First-principles data

CeZr3O8 (Pm-3m, #221) was studied in r²SCAN, where its B0 equals 239 GPa.
TaIrCo2 (P4/mmm) was studied in PET-OMat-S (machine-learned potential), where its B0 equals 257 GPa.